## Ga2GeS [I-42d], (001) surface, ending in half a plane of Ga over GeS, from the bulk band edges
hybrid DFT (HSE06) results
electron affinity (EA): 3.52 eV